crystal & space group & system & theory & remark & result \\
\hline
Cs2SiAs2 & Ibam & (110) surface, ending in Cs over As & r2SCAN+rVV10 & The ionisation energy lies outside the usual range, so it may be wrong & E_surf 0.23 J/m^2 \\
NpO₂F₂ & #166 & (0001)-oriented surface, O termination above NpF₂ & r2SCAN+rVV10 & - & magnetization integrated within the sphere around each topmost Np atom 0.75 Bohr magnetons \\